Computed values

Formula, Symmetry, System, Functional, Remark, Result
hexagonal NiV₅, #194, -, r²SCAN, -, cell volume per atom 13 Å3/atom
Co2NiSn, P4/mmm, on the lattice of Co2NiGa, LDA, -, calculated energy gap 0.0 eV
orthorhombic NiPt₂Rh₃Fe₂, #25, -, PBEsol, -, cell volume per atom 13 Å3/atom
monoclinic La₃B₂C₂As₂, #12, -, HSE12, -, calculated energy gap 0.0 eV
Cu5Ge, C2/m, -3.6% biaxial strain in the (100) plane, MS0, -, density of states N(E) averaged over approximately EF ± 0.2 eV 0.294 states/eV per atom
rhombohedral GaCdPTe, #160, -, optB88-vdW, -, density of states N(E) averaged over approximately EF ± 0.2 eV 0.086 states/eV per atom
monoclinic FeBiNa₂O₄, #10, -, r²SCAN, -, cell volume per atom 13 Å3/atom
Ca4Pd2Au, R-3m, -, r²SCAN, -, cell volume per atom 25 Å3/atom
In3PAs2, Imm2, +0.8% biaxial strain in the (001) plane, r²SCAN, -, unit-cell parameter a 4.307 Å; cell length b 12.92 Å; c lattice constant 5.983 Å; ρ_calc 5.241 g/cm3; mean NN distance 2.595 Å; shortest P–neighbor distance in the first coordination shell 2.567 Å
trigonal WMnS₂Se₂, #164, -, r2SCAN+rVV10, -, cell volume per atom 19 Å3/atom
tetragonal InZnN, #129, -, r2SCAN+rVV10, -, cell volume per atom 15 Å3/atom
VRe8, I4/mmm, -, PBEsol, -, wavenumber of the lowest-lying optical phonon at the Brillouin zone centre (negative if imaginary) -82.66 1/cm
PdHgIn4, P4/mmm, -, LDA, without LO-TO splitting, highest phonon wavenumber at q = 0 (without LO–TO splitting) 175 1/cm
rhombohedral Al₂Ga₆P₅Sb₃, #160, -, r²SCAN, -, formation enthalpy -0.3 eV atom⁻¹
tetragonal FeMn₃Ti₄, #139, "+1.6% strain along [001], no Poisson relaxation", PBEsol, -, density of states N(E) averaged over approximately EF ± 0.4 eV 1.086 states/eV per atom; strain energy per atom 3.607 meV per atom; uniaxial normal stress (compression negative) 5.671 GPa
tetragonal Mn₅B₃, #140, -, PBEsol, -, "c13 209.6 GPa; c33 408.8 GPa; c44 208.3 GPa; maximum local spin moment 1.324 Bohr magnetons; polycrystalline Poisson's ratio ν (Hill average) 0.243; speed of sound (longitudinal, polycrystalline) 8.378 km s⁻¹"